DFT results

| crystal | symmetry | system | theory | remark | defect formation enthalpy ΔHf [eV] |
|---|---|---|---|---|---|
| RuCo3CuAl3 | P4mm | neutral aluminum vacancy defect (next to 5 Al, 5 Co and 4 Ru), 32-atom cell, from the pure elements | PBEsol | doubtful | 3.7 |
| Ni3CuAl2 | Cmmm | neutral nickel vacancy defect (next to 6 Al, 2 Cu and 4 Ni), 36-atom cell, from the pure elements | PET-OMat-S (machine-learned potential) | - | 1.5 |
| In2Al6As3Sb5 | R3m | neutral Al vacancy (site 4 of 6), 48-atom cell, from the pure elements | SevenNet-0+D3(BJ) (machine-learned potential) | - | 2.4 |
| Ti2Mo2C3 | R-3m | neutral carbon vacancy defect (next to 3 Mo and 3 Ti), 28-atom cell, from the pure elements | PET-OMAD-S (machine-learned potential) | - | 1.8 |
| MgGa2SnO6 | P-3m1 | neutral antisite gallium on the magnesium sublattice, 40-atom cell, from the pure elements | PET-OMat-S (machine-learned potential) | doubtful: it relaxed to a cell whose proportions differ from the given one's by over 8% | 1.3 |
| TlAu3O6 | C2/m | neutral thallium self-interstitial, 30-atom cell, from the pure elements | rVV10 | - | 2.1 |
| silicon diarsenide | - | neutral arsenic vacancy defect (site 3 of 4) in a sheet, 48-atom cell, As-rich | r²SCAN+rVV10 | doubtful: it includes the strain energy of another functional's geometry | 2.2 |
| SrMgRh2Ge2 | P4mm | neutral antisite rhodium on the magnesium sublattice, 24-atom cell, from the pure elements | SevenNet-0 (machine-learned potential) | - | 1.1 |
| Rh2Pd | P-3m1 | neutral rhodium vacancy defect, 27-atom cell, Pd-rich | r²SCAN+SOC | doubtful: it includes the strain energy of another functional's geometry | 1.6 |
| Ir7In | Fm-3m | neutral boron interstitial, 32-atom cell, Ir-rich | optB88-vdW | doubtful: it includes the strain energy of another functional's geometry | 1.5 |
| WMo3S4Te4 | Pmm2 | neutral antisite molybdenum on the tellurium sublattice (next to 3 Mo), 24-atom cell, from the pure elements | MACE-MPA-0 (machine-learned potential) | doubtful: it includes the strain energy of another functional's geometry | 3.2 |
| ordered Ga0.4Al0.6 | R-3m | neutral aluminum self-interstitial, 65-atom cell, Al-rich | BLYP | doubtful: it includes the strain energy of another functional's geometry | 2.2 |
| Cr3GaHfSe8 | R3m | neutral hydrogen interstitial, 26-atom cell, from the pure elements | PET-OMat-S (machine-learned potential) | - | 0.7 |
| MgGeNb2O8 | Cm | neutral oxygen vacancy defect (site 2 of 8), 36-atom cell, from the pure elements | mBEEF | doubtful: it includes the strain energy of another functional's geometry | 5.4 |
| Ca2Al3Si4 | P2_1 | neutral aluminum vacancy defect (7-fold site), 36-atom cell, from the pure elements | r²SCAN+D4 | doubtful | -0.2 |
| BaBAsO5 | P3_121 | neutral boron self-interstitial, 24-atom cell, from the pure elements | MACE-MPA-0 (machine-learned potential) | - | -0.5 |